Computed values

When CsLa2H2S2 [P-3m1] is calculated with r2SCAN, the volume is 25.1 Å³ per atom.
When Li6(SO4)2S [C2] is calculated with r2SCAN, the density is 2.08 g/cm³, the energy above competing phases is 47 meV/atom and the cohesive energy is 4.32 eV/atom.
We ran our DFT code (r²SCAN) on WS2:Nb (N_Nb = 10^20.7 cm⁻³, T_growth = 1000 °C, anion share = 0.85) and found that its log10 of the holes per cm³ is 20.70, its log10 of the solubility per cm³ is 20.81 and its supersaturation is -0.0874 eV.
We ran VASP (PBEsol with hybrid band edges) on 4H-SiC:Al,Ge ([Al] = 10^18.1 cm⁻³, [Ge] = 10^19.8 cm⁻³, growth temperature 2100 °C, anion share 1) and found that its log10 of the holes per cm³ is 16.04, its log10 of the compensating charge per cm³ is 14.75 and its supersaturation is -0.436 eV.
We ran HSE06 on SnSiS3 [Pnma] and found that its calculated least direct gap is 2.32 eV.
We ran r2SCAN on Zr5Ir3Si(11-22) [P63/mcm] and found that its surface energy is 1.50 J/m².
We ran r²SCAN+rVV10 on CdBrCl [Pnma] and found that its energy of formation is -1.23 eV per atom.
When La3Ni2IrAl3 [P-62m] is calculated with r2SCAN, the energy of formation is -0.62 eV per atom.
When YPdGa [Pnma] is calculated with r2SCAN, the volume is 19.6 Å³ per atom.
We ran r2SCAN on LaThAl3 [Cmcm] and found that its density is 5.72 g/cm³, its energy above competing phases is 42 meV/atom, its cohesive energy is 4.57 eV/atom and its states at Fermi level is 0.47 per eV per atom.
When Mo3S6Br2 [Amm2] is calculated with DD-r²SCANH with spin-orbit coupling, the excess of the least direct gap over the band gap by DD-r2SCANH is 0.69 eV.
When AlSb grown in a hydrogen ambient (10^−1 bar, 600 °C, anion share 0.9) with Zn at a doping level of 10^19.3 cm⁻³ and given a post-growth anneal at 400 °C is calculated with VASP (PBEsol with hybrid band edges), the log10 of the holes per cm³ is 19.29, the acceptor level is 0.0335 eV and the supersaturation is -0.0919 eV.